CHGNet 0.3.0 (machine-learned potential) gives Ti2NbVO8 (C2/m) a GH of 61.84 GPa, a Young's modulus E in the Hill approximation of 166.9 GPa, a Voigt-Reuss-Hill Poisson ratio ν_VRH of 0.350, a polycrystalline P-wave velocity of 7.662 km/s, an aggregate shear-wave velocity VS of 3.683 km/s and a ΘD (elastic) of 551.7 K.
DFT (r2SCAN) gives Ti6CN5 (P2/m) (-1.5% uniaxial strain along [010]) a longest N bond length in the first coordination shell of 2.158 Å and an average strain perpendicular to the loading direction of 0.353 %.
DFT (PBE) predicts that MgBi2SnO6 (Cm) has an orientationally averaged effective hole mass (harmonic average) of 1.596 mₑ.
DFT (PBEsol) gives LaAs2AlO6 (R3) (at 7.5 GPa) a calculated Eg of 3.2 eV.
DFT (PBEsol) predicts that SnSe (Pm-3m) has a D(E) averaged from about 0.2 eV below to about 0.2 eV above EF of 0.507 states/eV per atom, a mean carrier speed at the Fermi energy of 7.699 10⁵ m/s and an E − E_rocksalt of 215.4 meV atom⁻¹.
DFT (LDA) gives antiperovskite Co3SnC (+1.2% biaxial strain in the (001) plane) a magnetization M of 0.2 Bohr magnetons per atom.
DFT (PBEsol) gives Li2Cd2NSb (R3m) a D(E) averaged from about 0.2 eV below to about 0.2 eV above EF of 0.202 states/eV per atom.
DFT (PBEsol) gives WMoS4 (P-6m2) (remark: doubtful: it includes the strain energy of another functional's geometry) a formation energy of -1.0 eV per atom.
MACE-MPA-0 (machine-learned potential) predicts that Ti3TaSi4 (Pmmm) (-3.6% uniaxial strain along [001]) has an E(ε) − E(0) of 6.998 meV atom⁻¹ and a stress along the uniaxial loading direction (positive for tension) of -3.947 GPa.
DFT (PBEsol) predicts that Ge3Si3N8 (Pm) (+2.25% biaxial strain in the (001) plane) has a cell length a of 7.998 Å, a lattice parameter b of 3.061 Å, a c of 7.768 Å, a calculated density of 4.200 g/cm3, an average distance from each atom to its closest neighbor of 1.775 Å and a minimum first-shell coordination distance d_min of Ge of 1.823 Å.
SevenNet-l3i5+D3(BJ) (machine-learned potential) gives MgHgZnTe3 (C222) a B0 of 41 GPa.
DFT (r2SCAN) predicts that Ni2In-type Co2Ge has a volume of 11 Å³/atom.